- bare, unpassivated (001) surface of the C54 polymorph of TiSi$_{2}$, O atom (bonded to C, and to Si and Ti of the surface; one of 2 alike) of intact adsorbed Mo(CO)6, θ = 0.64 nm⁻²: RPBE ΔSCF on r²SCAN+rVV10 geometries (remark: its lab check passed, but had no case like this; the thin slab distorts; the surface is metastable, as it has a lower form; at best metastable, as a reacted form is lower) O 1s BE (vs. E$_{F}$, one-point calibration to experiment) 531.64 eV
- reaction Sc(acac)2* → Sc(CH3C(O)CHC(CH2)O)(acac)* + H* on Sc/Si-terminated ScSi(010) (axes c < a < b), acac: acetylacetonate: rev-vdW-DF2 d(C–H) at the transition state for the bond being cleaved 1.70 Å, imaginary frequency of the transition state (magnitude, rigid slab) 873 cm⁻¹, transition-state net Bader charge of the adsorbate -1.94 e, zero-point energy contribution to the forward activation barrier -0.15 eV
- reaction ZrI4* + AlCl3* → AlCl3I* + ZrI3* on Al-terminated D023-ZrAl3(110): optB88-vdW//rev-vdW-DF2 (remark: the same calculation in rev-vdW-DF2 missed its lab check) E$_{a}$ relative to separately adsorbed reactants 1.91 eV
- hydrogenated amorphous silicon-carbon alloy (a-SiC:H) with 42 at.% H (model composition Si$_{40}$C$_{44}$H$_{60}$), reaction Si-CH3 + HBr → Si-Br + CH4 of one molecule with one Si-CH3 bond, low-product bond of 1.89 Å, the attacked Si in 4-fold C coordination, the leaving C linked to 3 H and 1 Si at 104°, 109° and 122° to the bond: PBE0-D3(BJ) on r²SCAN+rVV10 geometries (remark: not checked against measurements; the glass is a bond-switching model) ΔE(free molecule + empty glass → pre-reaction complex) -0.37 eV